Compound; Theory; Remark; Energy difference ΔE with respect to the P31c phase [meV/atom]
γ-Si₃N₄; PBE+D3; doubtful: it includes the strain energy of another functional's geometry; 113.2